crystal & symmetry & case & functional & remark & result \\
\hline
amorphous InGaZnO4 of low density (5.53 g/cm³) & - & O atom (bonded to 3 In and 1 Zn; 2.50 Å from the defect) at an O vacancy (charge +2; the missing O was bonded to 3 In; nearest metals In at 2.3 Å, In at 2.4 Å, In at 3.0 Å, Ga at 3.5 Å and In at 3.6 Å) & HSE06 on r2SCAN geometries & such values missed their lab check; a learned potential made the glass; includes a lasting rearrangement of the glass; the sign means little, as η is near 1 & quadrupole coupling C_Q of ¹⁷O -1.89 MHz \\
Ga–O bond cleavage in Ga(OH)2(H2O)-OGa(OH)2(H2O) (Ga2O3 cluster model) by HO2⁻ in aqueous solution with the anion's O–O bond left intact & - & 3 extra explicit H2O, [etchant] = 1 M, incoming ligand coordinates to the metal first & PBE0-D3(BJ)/SMD//B3LYP-D4 & this method missed its lab check; includes the metal's uptake of water; the metal may hold too few waters; forms with a further bridge, which can be much lower, were left out & Gibbs energy of the reactant complex relative to the separated reactants (25 °C) -54.6 kJ/mol; Gibbs energy of the first transition state relative to the separated reactants (Ga-O forms, 25 °C) -6.9 kJ/mol; Gibbs energy of the first intermediate relative to the separated reactants (with the bond whole and a new group other than water on the metal, 25 °C) -25.0 kJ/mol; Gibbs energy of the second transition state relative to the separated reactants (H transfer, 25 °C) -26.5 kJ/mol; Gibbs energy of the second intermediate relative to the separated reactants (with the bond whole and a new group other than water on the metal, 25 °C) -28.1 kJ/mol; Gibbs energy of the third transition state relative to the separated reactants (2 H transfers, 25 °C) -27.3 kJ/mol \\
bare TiN(100) versus amorphous SiO2 with 4.1 OH per nm² & - & initial uptake of tetrakis(ethylmethylamido)hafnium with no inhibitor, precursor at 10 Pa & transition-state theory on rev-vdW-DF2//r2SCAN+rVV10 (no better than guessing on published processes) & this method missed its lab check on sticking probabilities; first steps on ideal surfaces, not a film's selectivity; one patch of a glass that a learned potential made; the slab has a lower form; this approach missed its lab check on selectivity; uptake on SiO2 may be too high; uptake on TiN(100) may be too high & log10 of the uptake rate on TiN(100) over that on SiO2 (150 °C) 0.0; log10 of the uptake rate on TiN(100) over that on SiO2 (250 °C) -0.4; log10 of the uptake rate on TiN(100) over that on SiO2 (350 °C) -2.0 \\
Si on C's site near the interface of SiO2 on the polar faces of 4H-SiC & - & 3.0 Å into the 4H-SiC from interface 2, the C face, (000-1), of 4H-SiC against SiO2, at a site bonded to 4 Si & HSE06 hybrid DFT & one site in one model; one charge is only metastable; this method missed its lab check; includes rebonding & vertical level above valence band of 4H-SiC (charge -1 to 0) 1.43 eV; relaxation energy after the vertical transition (charge -1 to 0) 2.15 eV; mass-weighted displacement ΔQ between the charge states (0/-1) 6.5 amu^½ Å \\
gas-phase ion-pair formation e⁻ + SiH3CH2SiH2Me → SiH2Me⁻ + CH2SiH3⁺ (rearranged) + e⁻ & - & parent molecule: 1,3-disilabutane & CCSD(T)//ωB97X-D3(BJ) & not checked against measurements & thermochemical threshold energy at 0 K 9.66 eV \\
one N atom replacing one O atom in amorphous In-Ga-Zn oxide (In:Ga:Zn atomic ratio 1:1:2) & - & O site, original bond lengths In–O 2.04 Å, Zn–O 2.07 Å, Zn–O 2.10 Å, In–O 2.17 Å & r2SCAN meta-GGA & a learned potential made the glass; not checked against measurements, and a related check on crystals missed; one site in one model & reaction energy of filling the O vacancy (negative if favourable) (from ½N2, charge 0 when empty and -1 when filled, Fermi level at the conduction band minimum) 1.02 eV; reaction energy of filling the O vacancy (negative if favourable) (from ½N2, charge +2 when empty and -1 when filled, Fermi level at the conduction band minimum) 0.26 eV \\
abstraction TaI5(g) + CH3(g) → TaI4(g) + CH3I(g) & - & - & PW6B95-D3(BJ)//ωB97X-D3(BJ) & the same calculation in ωB97M-V missed its lab check on transition metals' reaction enthalpies; strong spin-orbit coupling is left out & reaction enthalpy at 298 K -50.9 kJ/mol \\
CrB-type NbB & Cmcm & - & r2SCAN + Boltzmann transport & this method missed its lab check & phonon-limited resistivity at 673 K (along a) 33.9 μΩ cm; phonon-limited resistivity at 673 K (along b) 23.9 μΩ cm; phonon-limited resistivity at 673 K (along c) 22.3 μΩ cm; phonon-limited resistivity at 673 K (averaged over directions) 25.8 μΩ cm \\
bulk solid MgCl2 & R-3m & etch reaction MgCl2(s) + CF3COOH(g) → MgCl(CF3COO)(g) + HCl(g) & rev-vdW-DF2//r2SCAN+rVV10 & only r2SCAN+rVV10 has a lab check's verdict & overall reaction energy per atom removed 2.19 eV \\
anatase TiO2 co-doped with 1 Sr on Ti and 2 F on O sites per 16 formula units & - & lowest-energy arrangement identified, zero stress, space group P-4m2, ideal anatase setting with a ≤ b, monodomain, clamped (constant-strain) response at 0 K & DFT-LDA & the same calculation in r2SCAN+rVV10 missed its lab check & permittivity between fields of ±1 MV/cm (along b) 43.1; polarization induced by 1 MV/cm (along b) 3.73 μC/cm²; energy density stored at 1 MV/cm (along b) 1.86 J/cm³ \\
amorphous porous organosilicate (SiCOH) with a 2:3 molar ratio of methyl groups to silicon (Si27C18O45H54 structural model) & - & reaction Si-O + HBr → Si-Br + H-O of one molecule with one Si-O bond, scission of a representative 1.62 Å bond, with 3 O and 1 C around the attacked silicon and 2 Si subtending 141° at the leaving oxygen & r2SCAN+rVV10 & this method missed its lab check on reaction energies; the glass is a bond-switching model & free energy of reaction (each gas at 1 bar, 25 °C) 0.93 eV; free energy of reaction (each gas at 1 bar, 400 °C) 1.47 eV; free energy of reaction (each gas at 1 bar, 900 °C) 2.15 eV \\
the gas-phase ion-pair formation e⁻ + CaH → Ca⁺ + H⁻ + e⁻ & - & - & r2SCAN-D4//ωB97X-D3(BJ) & not checked against measurements & thermochemical threshold energy at 0 K 7.20 eV \\
a-Ga-Zn-O (cation ratio Ga:Zn = 1:2) & - & Zn atom (neighbours O at 1.93, 1.97 and 2.03 Å; nearest metal Zn at 2.78 Å; 1.8 Å from the defect) at an O vacancy (charge +1; the missing O was bonded to 4 Zn; nearest metals Zn at 1.8 Å, Zn at 2.2 Å, Zn at 2.2 Å, Zn at 2.5 Å and Zn at 3.3 Å) & LAK on r2SCAN geometries & a learned potential made the glass; it may ionize in a larger cell; this form is never the stable one in HSE06 & net s spin on the atom (in its PAW sphere) 0.042 electrons; net p spin on the atom (in its PAW sphere) 0.024 electrons; net d spin on the atom (in its PAW sphere) 0.006 electrons \\
non-crystalline In–Ga–Zn oxide with [In]:[Ga]:[Zn] = 1:1:4 & - & O atom (bonded to 1 In and 3 Zn at 1.95 to 2.13 Å), defect-free, melt-quenched sample 1 & r2SCAN meta-GGA & such values missed their lab check; a learned potential made the glass & quadrupole coupling C_Q of ¹⁷O -3.16 MHz; field-gradient asymmetry η 0.43 \\
S substituting for Ti at the (101) twin boundary in C54 TiSi2 & - & areal solute density 2.49 atoms/nm², lattice parameters ordered a < b < c & r2SCAN + Landauer transport & this method missed its lab check on pure metals' clean boundaries; the solute changed the boundary's structure; may not be converged & specific resistance added to the clean boundary's 0.457 fΩ m²; specific resistance 1.44 fΩ m²; mean electron reflection probability 48.1 %; Landauer conductance per area 0.3342 ×10¹⁵ S/m² \\
gas-phase dissociative ionization e⁻ + Ru(CO)4(NMe3) → Ru(CO)4 + NMe3⁺ + 2 e⁻ & - & - & PBE0-D3(BJ)//ωB97X-D3(BJ) & not checked against measurements & thermochemical threshold energy at 0 K 8.58 eV \\
gas-phase dissociation SiF3(dmae)⁺ (rearranged) → SiF2(dmae)⁺ + F & - & dmae: 2-dimethylaminoethoxo & ωB97M-V//ωB97X-D3(BJ) & not checked against measurements & dissociation energy at 0 K 3.52 eV \\
isolated slab with 6 metal-atom layers built from bulk P21/c HfO2 in the (010) orientation & - & 26 Å² surface cell with 1 O chemisorbed on each side of the slab in a peroxide configuration & r2SCAN+rVV10 & not checked against measurements & mean cation Bader charge in cation layer 1 (counted from the surface, mean of both faces) 2.62 e; mean cation Bader charge in cation layer 2 (counted from the surface, mean of both faces) 2.65 e; mean cation Bader charge in cation layer 3 (counted from the surface, mean of both faces) 2.65 e \\
H interstitial close to the Si(001)/Si3N4 interface & - & z = 4.3 Å into a-Si3N4 (z = 0 at interface 2), nearest bonded atoms 1 N at q = +1 and 1 Si at q = -1 & TASK & one site in one model; the same calculation in HSE06 missed its lab check & transition level above valence band of Si (+1/-1) 0.70 eV \\
P + Ga system (two neutral atoms in free space) & - & lowest-energy electronic state found & scalar-relativistic r2SCAN & - & highest occupied orbital energy (0.2 Å apart) -4.17 eV; highest occupied orbital energy (0.25 Å apart) -3.63 eV; highest occupied orbital energy (0.3 Å apart) -2.99 eV; highest occupied orbital energy (0.35 Å apart) -2.83 eV; highest occupied orbital energy (0.4 Å apart) -2.69 eV; highest occupied orbital energy (0.45 Å apart) -2.88 eV \\
Si-terminated fluorite NiSi2(111) with one surface Si vacancy per cell & - & (Ni) subsurface layer 0.78 Å below the top layer as cut, in-plane cell area 151 Å² & r2SCAN + Boltzmann transport & this method missed its lab check on pure metals & diffuseness 1 - p of electron scattering (share of drift momentum lost, 0 if specular) 0.593; added resistivity times thickness per surface of a thick film 17.98 μΩ cm nm; diffuse-scattering cross-section per defect 14.7 Å²; rise in resistivity times thickness over the clean surface's, scaled to one defect per nm² 4.47 μΩ cm nm \\
gas-phase reaction Si(CH3)3(OCH(CH2N(CH3)2)(CH3)) → Si(CH3)3(OCH(CH2NCH3)(CH3)) + CH3 & - & - & RPBE//PBE0-D3(BJ) & not checked against measurements & reaction enthalpy at 298 K 264.9 kJ/mol \\
CHCNCH adsorbed on Al/Co-terminated CoAl(110) & - & - & rev-vdW-DF2 & - & shortest bond from adsorbate C to surface Co 1.93 Å; shortest bond from adsorbate C to surface Al 2.07 Å; shortest bond from adsorbate N to surface Al 2.44 Å; C-H bond length within the adsorbate 1.10 Å; C-C bond length within the adsorbate 1.38 Å; longest C-N bond length within the adsorbate 1.38 Å \\
reactant complex of the gas-phase protolysis Cu(Me-amd) + HCl → CuCl + HMe-amd & - & singlet; HMe-amd: N,N'-dimethylacetamidine, Me-amd: N,N'-dimethylacetamidinate & ωB97X-D3(BJ) & - & Cu-N distance (bond that the reaction breaks) 2.01 Å; Cu-N Mayer bond order (bond that the reaction breaks) 0.88; H-Cl distance (bond that the reaction breaks) 1.29 Å; H-Cl Mayer bond order (bond that the reaction breaks) 0.94; Cu-Cl distance (bond that the reaction forms) 2.23 Å; Cu-Cl Mayer bond order (bond that the reaction forms) 0.45 \\